| Crystal | System | Functional | Remark | Absolute IR intensity A per cell (E-field perpendicular to the surface) [km/mol] |
|---|---|---|---|---|
| α-cristobalite SiO2(101) with 4.9 single silanols per nm² | band of the Si-O stretch of OH bonded to Si (2 modes per cell) at the reacting site before the step Hf-O-H* + SiCl4 → Hf-O-SiCl3* + HCl (earlier: HfCl4 binds at O-H and loses Cl as HCl, then H2O replaces the grafted group's Cl with OH, releasing HCl (three times)), 1.6 nm² cell | r2SCAN+rVV10 | not checked against measurements | 110 |